{"compound": "cyclo-CCHCH₂CH₂CHCH adsorption structure on Co(0001)", "method": "rev-vdW-DF2", "minimum bond length from adsorbed-species carbon to surface cobalt [Å]": 1.89, "max. C-C bond length (adsorbate) [Å]": 1.53}
{"compound": "adsorbate cyclo[CCCHCHCH] on a CoAl(110) slab with Al and Co both in the terminating layer", "method": "rev-vdW-DF2", "minimum bond length from adsorbed-species carbon to surface cobalt [Å]": 1.95, "minimum bond length from adsorbed-species carbon to surface aluminum [Å]": 2.15, "max. C-C bond length (adsorbate) [Å]": 1.53, "d_C–H of the adsorbed species [Å]": 1.09}
{"compound": "cyclopentadiene adsorbed on Co/Si-terminated CoSi(100)", "method": "rev-vdW-DF2", "minimum bond length from adsorbed-species carbon to surface cobalt [Å]": 2.01, "minimum bond length from adsorbed-species carbon to surface silicon [Å]": 1.96, "max. C-C bond length (adsorbate) [Å]": 1.55}